Calculated properties

Task: estimate the HSE06 on r²SCAN+rVV10 geometries result for an unsupported 6-cation-layer (001) slab cleaved from ferroelectric o-Hf0.5Zr0.5O2 (Pca21) (polar axis c, Hf and Zr in alternate planes, with 1 × (O²⁻ added on the positive face and O²⁻ taken off on the negative face) per 26 Å² cell, faces named by its polarization as cut) (remark: not checked against measurements; the film left that phase as it relaxed, and what it became depends on the search; the k-mesh can miss a band edge).
Answer: ionisation energy (polarization's positive face) 8.04 eV, ionisation energy (polarization's negative face) 8.04 eV, electron affinity (polarization's positive face) 2.83 eV, electron affinity (polarization's negative face) 2.83 eV and calculated band gap (counting any surface states) 5.2 eV

Q: What does r²SCAN+rVV10 give for an unsupported 6-cation-layer (010) slab cleaved from ferroelectric o-HfO2 (Pca21) (polar axis ∥ c, double-sided NH3 adsorption at 2 per 26 Å² per face) (remark: not checked against measurements; sensitive to the arrangement of H; the k-mesh can miss a band edge)?
A: The ionisation energy (mean of both faces) is 4.84 eV.

Q: What does one-shot HSE06 on r²SCAN+rVV10 orbitals and geometries give for a substrate-free ZrO2 film 8 cation layers thick, cut parallel to the (011) plane of the antipolar Pbca crystal (H2O adsorbed on both surfaces at 6 per 74 Å² each, indexed to lattice parameters 10.1, 5.3 and 5.1 Å) (remark: not checked against measurements; sensitive to the arrangement of H; the k-mesh can miss a band edge)?
A: The ionisation energy (mean of both faces) is 6.72 eV, the electron affinity (mean of both faces) is 1.25 eV and the calculated band gap (counting any surface states) is 5.5 eV.